When gaseous Rh(hfac)(C2H4) (name: (ethylene)(hexafluoroacetylacetonato)rhodium) is calculated with G0W0@ωB97X-D3(BJ)//ωB97X-D3(BJ) (remark: not checked against measurements), the binding energy of occupied level 31 (counted from the highest, with levels of like energy grouped) is 24.7 eV, the binding energy of occupied level 32 (counted from the highest, with levels of like energy grouped) is 25.6 eV, the binding energy of occupied level 33 (counted from the highest, with levels of like energy grouped) is 32.8 eV, the binding energy of occupied level 34 (counted from the highest, with levels of like energy grouped) is 38.3 eV and the binding energy of occupied level 35 (counted from the highest, with levels of like energy grouped) is 41.0 eV.
When gaseous NiF(dmap) (name: (1-dimethylamino-2-propoxo)fluoronickel) is calculated with G0W0@ωB97X-D3(BJ)//ωB97X-D3(BJ) (remark: not checked against measurements), the binding energy of occupied level 31 (counted from the highest, with levels of like energy grouped) is 15.9 eV, the binding energy of occupied level 32 (counted from the highest, with levels of like energy grouped) is 16.0 eV, the binding energy of occupied level 33 (counted from the highest, with levels of like energy grouped) is 16.6 eV, the binding energy of occupied level 34 (counted from the highest, with levels of like energy grouped) is 16.6 eV, the binding energy of occupied level 35 (counted from the highest, with levels of like energy grouped) is 17.1 eV and the binding energy of occupied level 36 (counted from the highest, with levels of like energy grouped) is 17.3 eV.
When gaseous Co(CO)2(NO)(NMe3) (name: dicarbonyl(nitrosyl)(trimethylamine)cobalt) is calculated with G0W0@ωB97X-D3(BJ)//ωB97X-D3(BJ) (remark: not checked against measurements; spin-contaminated), the binding energy of occupied level 31 (counted from the highest, with levels of like energy grouped) is 34.7 eV.